DFT results

| crystal | system | theory | remark | result |
|---|---|---|---|---|
| methylated amorphous SiO2 (a model of SiOCH), with 2.8 Si-CH3 and 1.4 OH per nm² | reaction [C2H3O2]* + Ru(PhEt)(Et-chd) → [C2H3O2]Ru(PhEt)* + Et-chd (Ru(PhEt)(Et-chd) = (1-ethyl-1,4-cyclohexadiene)(ethylbenzene)ruthenium) at a full inhibitor layer of acetic acid (bound by AcOH + OH* → C2H3O2* + H2O; 0.7 per nm²), 1.45 nm² cell, gas at 10 Pa | transition-state theory on r2SCAN+rVV10 | not checked against measurements; no saddle was found; one patch of a glass that a learned potential made; the products lie above the transition state; the slab may have a lower form; with estimated vibrations | log10 of the reactive sticking coefficient at 250 °C -25.4 |
| bare TiN(100) | reaction [C4H9S]* + GaMe3 → Me* + [C4H9S]GaMe2 (GaMe3 = trimethylgallium) at a full inhibitor layer of butanethiol (bound by BuSH → C4H9S* + ½ H2; 5.6 per nm²), 1.78 nm² cell, gas at 10 Pa | transition-state theory on rev-vdW-DF2//r2SCAN+rVV10 | not checked against measurements; from a constrained structure, not a true saddle; the products lie above the transition state; the reference layer relaxed to a lower form; the top may be a constrained point on the way into the layer; with estimated vibrations | log10 of the reactive sticking coefficient at 250 °C -23.4 |
| amorphous MoO3 with 4.1 OH per nm² (a model of molybdenum's native oxide) | reaction O-[C6H11]* + Hf(NMe2)4 → O-Hf(NMe2)3* + [C6H11]NMe2 (Hf(NMe2)4 = tetrakis(dimethylamido)hafnium) at a full inhibitor layer of 3-hexyne (bound by hexyne + H* → C6H11*; 2.7 per nm²), 1.46 nm² cell, gas at 10 Pa | transition-state theory on rev-vdW-DF2//r2SCAN+rVV10 | not checked against measurements; a higher saddle may lie on the way; a structure isn't fully relaxed; from a constrained structure, not a true saddle; its electronic state is in doubt; one patch of a glass that a learned potential made; other bonds change too; the true top may be higher; with estimated vibrations | log10 of the reactive sticking coefficient at 250 °C 0.0 |
| non-crystalline Al2O3 with 7.2 surface OH groups per square nanometer | reaction O-H* + SiH2Cl2 → O-SiH2Cl* + HCl, 1.11 nm² surface unit cell, gas-phase pressure of 10 Pa | transition-state theory on ωB97M-V//r2SCAN+rVV10 | r2SCAN+rVV10 missed its lab check on sticking probabilities; a lower path may exist; an adduct forms first, over the path's highest saddle; one patch of a glass that a learned potential made; other bonds change too; the saddle covers only part of the step; the slab has a lower form | log10 of the reactive sticking coefficient at 250 °C -1.2 |
| amorphous HfO2 with 6.7 OH per nm² | reaction [C4H9S]* + Y(MeCp)3 → MeCp* + [C4H9S]Y(MeCp)2 (Y(MeCp)3 = tris(methylcyclopentadienyl)yttrium) at a full inhibitor layer of butanethiol (bound by BuSH + OH* → C4H9S* + H2O; 3.3 per nm²), 1.19 nm² cell, gas at 10 Pa | transition-state theory on optB88-vdW//r2SCAN+rVV10 | not checked against measurements; from a constrained structure, not a true saddle; one patch of a glass that a learned potential made; with estimated vibrations | log10 of the reactive sticking coefficient at 250 °C -10.2 |
| bare Mo(110) slab | reaction AlCl3 → AlCl* + Cl* + Cl*, 1.12 nm² surface unit cell, gas-phase pressure of 10 Pa | transition-state theory on optB88-vdW//r2SCAN+rVV10 | r2SCAN+rVV10 missed its lab check on sticking probabilities; an upper limit; no saddle was found | log10 of the reactive sticking coefficient at 250 °C 0.0 |
| bare W(110) slab | reaction WF6 → WF5* + F* at a full inhibitor layer of butanethiol (bound by BuSH → C4H9S* + ½ H2; 6.1 per nm²), 1.48 nm² surface unit cell, gas-phase pressure of 10 Pa | transition-state theory on rev-vdW-DF2//r2SCAN+rVV10 | not checked against measurements; from a constrained structure, not a true saddle; its electronic state is in doubt; the inhibitors move aside, over an unknown barrier; the top may be a constrained point on the way into the layer; with estimated vibrations | log10 of the reactive sticking coefficient at 400 °C -23.8 |